Calculated properties

Co(CO)(OH2)⁺ + NO⁻ channel in the electron-impact ion-pair dissociation of gas-phase Co(CO)(NO)(OH2) / r²SCAN-D4//ωB97X-D3(BJ) (remark: not checked against measurements) / thermochemical threshold energy at 0 K: 8.40 eV
hafnon (HfSiO4), N-on-O substitution (N_O), charge 0, spin 1/2, about Cs symmetry, nucleus: Hf with 7 O at 2.10 to 2.29 Å and 1 N at 2.16 Å, 2.16 Å from the atom with the most spin / r²SCAN on HSE06 geometries / net spin on the atom (in its Voronoi cell): -0.004 electrons
Si, Li interstitial (Li_i), charge state +1 / DFT-PBEsol / on-site force constant of Li (in any direction): 4.0 eV/Å²
Pca2₁ Hf0.5Zr0.5O2 with 6.25% Sc on cation sites and 3.12% F on anion sites, fully relaxed, one Hf15Zr15Sc2O62F2 special quasirandom structure (SQS), single-domain, x_1 along the long axis and x_3 along P, with P referenced to fluorite / r²SCAN+rVV10 (remark: not checked against measurements) / piezoelectric constant e33: -1.39 C/m² / piezoelectric constant e31: -1.55 C/m² / piezoelectric constant e32: -1.59 C/m² / piezoelectric constant e15: -0.25 C/m² / piezoelectric constant e24: 0.62 C/m²
Langmuir–Hinshelwood step cyclo[C(C(C)(CH3))CHCC(CH2)CHCH](a) + O(a) → cyclo[C(C(C)(CH3))CCC(CH2)CHCH](a) + OH(a) over Ru(0001) / harmonic transition-state theory on rev-vdW-DF2 (remark: this method missed its lab check on barriers; the barrier may be too low, as DFT didn't follow the whole path) / log10 of the forward rate constant in s⁻¹ (200 °C, per site at unit coverages): -5.2 / log10 of the forward rate constant in s⁻¹ (300 °C, per site at unit coverages): -1.9 / log10 of the forward rate constant in s⁻¹ (400 °C, per site at unit coverages): 0.4 / log10 of the backward rate constant in s⁻¹ (300 °C, per site at unit coverages): 6.2
perovskite SrHfO3 with 1 Hf replaced by Ga and 1 O by F in a supercell of 8 formula units, lowest-energy config. found, stress σ = 0, s.g. P1 / r²SCAN+rVV10 (remark: not checked against measurements) / effective coordination number of Hf: 6 / largest displacement of Hf from its ideal site: 0.12 Å / mean bond length of Ga: 1.997 Å / shortest bond of Ga: 1.920 Å / effective coordination number of Ga: 5.7 / largest displacement of Ga from its ideal site: 0.13 Å
bare NiAl(110) surface, Mo atom (bonded to 6 C) of intact adsorbed Mo(CO)6, at a coverage of 1.08/nm² / RPBE ΔSCF on r²SCAN+rVV10 geometries (remark: its lab check passed, but had no case like this; its calibration, in a metal, may not carry over; at best metastable, as a reacted form is lower; less sure for a transition metal in a compound) / core-level Mo 3d5/2 binding energy (from the Fermi level, calibrated to one measured line): 228.58 eV
an isolated pair of neutral Zr and Mo atoms, lowest electronic state found, classical scattering by the repulsive part of the potential, by centre-of-mass energy / scalar-relativistic PBE0 (remark: not checked against measurements) / momentum-transfer cross section (at 100 eV): 4.45 Å² / momentum-transfer cross section (at 300 eV): 2.99 Å² / momentum-transfer cross section (at 1000 eV): 1.71 Å² / momentum-transfer cross section (at 3000 eV): 0.891 Å²